According to DFT (PBE), FeNiZnSn in P4mm has a net moment of 0.61 μB per atom.
At the DFT (PBEsol) level, the (100) surface of rutile MoO2 in P42/mnm (11.7 Å film) shows a net moment of 0.60 μB per atom.
At the DFT (PBEsol) level, MnFeCo5Ni in P4/mmm shows a net moment of 1.31 μB per atom.
According to DFT-LDA, FeCo2NiB2 in Cm has a net moment of 0.70 μB per atom.
At the r2SCAN meta-GGA level, NiO8ICl in R3 shows a net moment of 0.18 μB per atom.
At the DFT (PBEsol) level, an isolated sheet of α-MoCl3 (layer count 1) shows a net moment of 0.25 μB per atom.
At the HSE06 hybrid DFT level, CdMnCl4 in P2/m shows a net moment of 0.83 μB per atom.
At the vdW-DF-cx level, a (11-20) film of WN (about 7 Å thick, with Cr for the outermost W) shows a net moment of 0.49 μB per atom.
According to r²SCAN+rVV10, HfVSe4 in P2/m has a net moment of 0.19 μB per atom.
At the DFT (PBE) level, a thin film exposing the (100) face of Fe4Co (around 11 Å thick, {211} surface in the parent cubic setting, substitutional Ru on the outermost Fe sites) shows a net moment of 1.89 μB per atom.
At the r2SCAN meta-GGA level, Cr2MoS6 in C2/m shows a net moment of 0.35 μB per atom.
At the DFT (PBE) level, the (1 1 0) surface of CoMn in Pm-3m (slab thickness = 4.0 Å) shows a net moment of 1.87 μB per atom.